InGaZnO<sub>4</sub> in a low-density amorphous state at 5.53 g/cm³, O atom (neighbours Ga at 1.77 Å (which has 3 O), In at 2.18 Å (5 O), In at 2.21 Å (5 O); 2.66 Å from the defect) at an O vacancy (charge +2; the missing O was bonded to 1 In, 1 Ga and 2 Zn; nearest metals Ga at 2.4 Å, In at 2.5 Å, Zn at 2.5 Å, Zn at 2.8 Å and Ga at 3.2 Å) by r²SCAN with a full core hole (remark: such values missed their lab check; a learned potential made the glass) -> defect-induced shift of the same atom's O K-edge onset -0.71 eV, shift of the intensity-weighted mean energy of the O K-edge absorption vs. the same atom with the defect absent -0.18 eV